Simulation summary

We ran PBEsol on r²SCAN+rVV10 geometries on a free-standing (010) film of 6 cation layers cut from polar orthorhombic (Pca21) HfO2 (polar axis c, 2×1 cell, bare, doped with 1 Ti for Hf per 53 Å² cell, dopants in the middle layers) (remark: not checked against measurements) and found that its energy to dissolve rutile TiO2 in the host and precipitate monoclinic HfO2 is 0.087 eV per Ti.